Computed values

1. GeSi2N4 in R3m, #160, at 4 GPa: DFT (r2SCAN) (V − V_0)/V_0 -1.306 %
2. TaSiCSn in P3m1, #156, at 15 GPa: DFT (PBEsol) (V − V_0)/V_0 -8.780 %
3. SnSi3 in P3m1, #156, at 2 GPa: DFT (PBEsol) (V − V_0)/V_0 -2.506 %
4. MgGePBi in R3m, #160, at 2 GPa: DFT (PBE) (V − V_0)/V_0 -4.744 %
5. WNiAl3 in I4mm, #107, at 10 GPa: DFT (PBE) (V − V_0)/V_0 -5.831 %
6. Pt2Pd3Ge2Sn3 in P3m1, at 4 GPa: DFT (r2SCAN) (V − V_0)/V_0 -3.713 %
7. Zr2Nb3C2N3 in R3m, at 6 GPa: DFT (r2SCAN) (V − V_0)/V_0 -2.042 %
8. YTaO4 in P-4m2, at 3 GPa: DFT (PBEsol) (V − V_0)/V_0 -1.530 %
9. Pb2SnTiO6 in P4/mmm, at 9 GPa: DFT (PBEsol) (V − V_0)/V_0 -4.498 %
10. ZrTiO4 in P-4m2, #115, at 8 GPa: DFT (PBEsol) (V − V_0)/V_0 -3.967 %
11. Zr5C3Si2 in R-3m, #166, at 6 GPa: DFT (LDA) (V − V_0)/V_0 -3.102 %
12. Ba2AlTaSe6 in P4/mmm, at 2 GPa: DFT (PBE) (V − V_0)/V_0 -3.264 %
13. Ga3B2P3Sb2 in R3m, #160, at 8 GPa: DFT (PBE) (V − V_0)/V_0 -8.480 %
14. AgCu11Al4 in P-4m2, #115, at 9 GPa: DFT (PBE) (V − V_0)/V_0 -5.931 %
15. HfTiSnSiO8 in I-4m2, #119, at 12 GPa: DFT (PBEsol) (V − V_0)/V_0 -4.941 %
16. Zn2SeTe in P3m1, at 4 GPa: DFT (PBEsol) (V − V_0)/V_0 -6.017 %
17. NiCu2Zn in P4/mmm, #123, at 8 GPa: DFT (PBE) (V − V_0)/V_0 -4.836 %
18. NbMoN2 in P-3m1, at 10 GPa: DFT (r2SCAN) (V − V_0)/V_0 -2.728 %
19. ZrVN2 in R-3m, #166, at 8 GPa: DFT (r2SCAN) (V − V_0)/V_0 -2.684 %
20. TaNb5N6 in P-6m2, #187, at 5 GPa: DFT (PBE) (V − V_0)/V_0 -1.504 %
21. La2Y2Si3 in P-6m2, #187, at 3 GPa: DFT (r2SCAN) (V − V_0)/V_0 -5.194 %
22. InAgSi2O6 in I-42m, at 4 GPa: DFT (PBE) (V − V_0)/V_0 -1.763 %
23. RuCo2Ni2Si10 in R3m, #160, at 4.5 GPa: DFT (PBEsol) (V − V_0)/V_0 -2.321 %
24. LaBiAl2O6 in P4_2/mcm, #132, at 16 GPa: DFT (PBEsol) (V − V_0)/V_0 -6.746 %
25. GaVS4 in Cmmm, at 10 GPa: DFT (PBEsol) (V − V_0)/V_0 -8.671 %
26. Co7PtPd6 in P4/mmm, #123, at 8 GPa: DFT (PBEsol) (V − V_0)/V_0 -3.385 %
27. IrCo3GeSi3 in R3, #146, at 5 GPa: DFT (PBEsol) (V − V_0)/V_0 -1.997 %
28. α-quartz SiO2, at 3 GPa: DFT (LDA) (V − V_0)/V_0 -6.901 %
29. trigonal Se in P3_221, #154, at 0.5 GPa: PBE+D3(BJ) (V − V_0)/V_0 -2.004 %
30. SbAgSn2Al2 in P-6m2, #187, at 3 GPa: DFT (PBE) (V − V_0)/V_0 -4.692 %
31. Ga2SeS in R3m, #160, at 3 GPa: PBE+D3(BJ) (V − V_0)/V_0 -7.059 %
32. LiBS2 in R3m, #160, at 4 GPa: DFT (PBE) (V − V_0)/V_0 -5.808 %